We ran r2SCAN+rVV10 on Ag2CuBr3 (P3m1) and found that its ΔHf is -0.33 eV per atom.

When CaPd2Bi (Pmmn) is calculated with r2SCAN, the ΔHf is -0.64 eV per atom.